{"formula": "Ta5WMn4", "sg": "P4/mmm", "xc": "HSE06", "incompressibility [GPa]": 254}
{"formula": "copper(II) cyanamide", "sg": "R-3m", "xc": "PET-OMAD-S (machine-learned potential)", "incompressibility [GPa]": 119}
{"formula": "La4InGaN2", "sg": "P-6m2", "case": "on the lattice of Sc4InGaN2", "xc": "MACE-MPA-0 (machine-learned potential)", "incompressibility [GPa]": 265}
{"formula": "Mg2Sc2Mn", "sg": "I4/mmm", "xc": "PET-OMat-S (machine-learned potential)", "incompressibility [GPa]": 48}
{"formula": "TiNb3Co8", "sg": "P3m1", "xc": "PET-OMat-S (machine-learned potential)", "incompressibility [GPa]": 193}
{"formula": "FePd2Al3", "sg": "P4/mmm", "xc": "r2SCAN", "incompressibility [GPa]": 180}
{"formula": "Zr2In", "sg": "Cmcm", "xc": "MACE-MPA-0 (machine-learned potential)", "incompressibility [GPa]": 93}
{"formula": "Nd2MnReSn2", "sg": "P-4m2", "xc": "PET-OMat-S (machine-learned potential)", "incompressibility [GPa]": 76}
{"formula": "Co3Pt2Ni", "sg": "P3m1", "xc": "SevenNet-l3i5 (machine-learned potential)", "incompressibility [GPa]": 233}
{"formula": "WCrPd6", "sg": "Pmm2", "xc": "PET-OMat-S (machine-learned potential)", "incompressibility [GPa]": 179}
{"formula": "RhCo4", "sg": "I4/m", "xc": "PET-OMat-S (machine-learned potential)", "incompressibility [GPa]": 142}
{"formula": "Sc4ZnCdGa2", "sg": "P4/mmm", "xc": "SevenNet-0 (machine-learned potential)", "incompressibility [GPa]": 72}